Au3PSe2S2 in Pmn21, #31 was studied in DFT-HSE06, where its theoretical least direct gap equals 1.70 eV.
Zn2Cr5(PO4)6 in P-1, #2 was studied in DFT-HSE06, where its theoretical least direct gap equals 2.29 eV.
CsLa2CuSe4 in Cmcm, #63 was studied in DFT-HSE06, where its theoretical least direct gap equals 1.91 eV.
Within DFT-HSE06, Hg2BeTe3 in Cmc21 is found to have a theoretical least direct gap of 1.19 eV, a theoretical band gap with spin-orbit coupling of 0.90 eV, a density of 7.28 g/cm³ and an energy above competing phases of 22 meV/atom.
BeI2 in Ibam, #72 was studied in HSE06+D3, where its theoretical least direct gap equals 4.76 eV, its density equals 4.55 g/cm³ and its energy above competing phases equals 16 meV/atom. Experimentally, it has a density of 4.325 g/cm³ (orthorhombic, 298 K).
Within DFT-HSE06, LuZn3GaO6 in R3m, #160 is found to have a theoretical least direct gap of 3.27 eV, a density of 6.73 g/cm³ and an energy above competing phases of 30 meV/atom.
Within DFT-HSE06, Na2SrGeSe4 in I-42m, #121 is found to have a theoretical least direct gap of 2.65 eV.
Within DFT-HSE06, La3YO6 in R-3 is found to have a theoretical least direct gap of 5.39 eV, a theoretical band gap with spin-orbit coupling of 5.37 eV, a density of 5.75 g/cm³ and an energy above competing phases of 1 meV/atom.
Within DFT-HSE06, AlCl3 in C2/m, #12 is found to have a theoretical least direct gap of 6.65 eV.
Cd3(AsO4)2 in P21/c, #14 was studied in DFT-HSE06, where its theoretical least direct gap equals 3.71 eV.
Within r2SCANh, PbZrO4 in I41/a, #88 is found to have a theoretical least direct gap of 2.93 eV, a theoretical band gap with spin-orbit coupling of 2.95 eV, a density of 8.33 g/cm³ and an energy above competing phases of 47 meV/atom.
Ca4SbBr5 in C2/m, #12 was studied in DFT-HSE06, where its theoretical least direct gap equals 2.06 eV.